1. Ca2TiPt7P3 (I-4m2), (116) surface: the study of adsorption in HSE06+D4 (starting from r²SCAN's structures) HSE06-D4 adsorption energy of CO -1.275 eV
2. AgIn$_2$AsS$_2$ (001) (I-4m2): the study of adsorption in HSE06+D4 (starting from r²SCAN+rVV10's structures) HSE06-D4 adsorption energy of CO -0.19 eV
3. MgSnP2 (I-42d), (001) surface, slab: large: the study of adsorption in HSE06+D4 (starting from r²SCAN's structures) HSE06-D4 adsorption energy of CO -0.40 eV
4. La2Pd4Cu3 (C2/m), (001) surface, slab: large: the study of adsorption in HSE06+D4 (starting from r²SCAN's structures) HSE06-D4 adsorption energy of CO -1.335 eV